First-principles data

ZrPtPd2 (P4/mmm) | LDA | lowest ω_opt(Γ) (< 0 if imaginary) 134.5 cm-1
Ru2Si3 (I4/mmm, no. 139), at the lattice parameters of Ru2Al3 | PBEsol (remark: without LO-TO splitting) | highest Γ-point phonon frequency 366 cm-1
InB3As4 (P-4m2, no. 115) | LDA (remark: doubtful: the gap is so narrow that the bands may be crossed or inverted) | theoretical E_g (direct) 0.087 eV
GaSc3N4 (R-3m) | r²SCAN | density ρ 4.941 g/cm³ | mean nearest-neighbour distance 2.211 Å | cell length a 3.155 Å | cell parameter along the c axis 30.48 Å | ⟨d_NN⟩ (Sc site, 6-fold coordination) 2.238 Å
Pb2Ge3C (Cm), at 4 GPa | PBEsol (remark: without LO-TO splitting) | highest Γ-point phonon frequency 634 cm-1
CdSiN2 (I-42d), at 8 GPa | PBEsol | theoretical bandgap energy 2.0 eV
AgLaAlCa (P4mm, no. 99) | BEEF-vdW | volume 27 Å³/atom
BaOCl (C2/m, no. 12) | r²SCAN+D3(BJ) | volume 24 Å³/atom
Ga2CuAsS2 (I-4m2, no. 119), uniaxial strain ∥ [100]: +2% | HSE06 | cell parameter along the c axis 16.18 Å | density ρ 4.626 g/cm³ | mean nearest-neighbour distance 2.354 Å | minimum first-shell distance around S 2.335 Å | longest S–neighbour distance in the first coordination sphere 2.357 Å | average transverse strain -0.536 %
α-CO, under 1 GPa | r²SCAN+D3(BJ) | volume 18 Å³/atom
RbBr3 (P-1, no. 2) | HSE06 | formation energy from the elements -1.0 eV per atom [experiment: RbBr3 (Pnma): formation enthalpy = -100 kcal/mol (298 K)]
8H-ZnS (P63mc, no. 186), +1.6% biaxial (11-20) strain at constant perpendicular cell length | r²SCAN | energy difference ΔE with respect to the unstrained lattice 5.567 meV per atom | average in-plane normal stress (+ tensile, − compressive) 2.755 GPa
Al3BSbAs3 (Amm2, no. 38) | r²SCAN | formation energy from the elements -0.3 eV per atom
BiNiLa (F-43m, no. 216) | HSE06 | volume 25 Å³/atom
ordered CdSe0.25Te0.75 (Pm, no. 6) | HSE06 | volume 34 Å³/atom
Al4AgCuSr2Si2 (C2, no. 5) | LDA (remark: doubtful: it includes the strain energy of another functional's geometry) | formation energy from the elements -0.3 eV per atom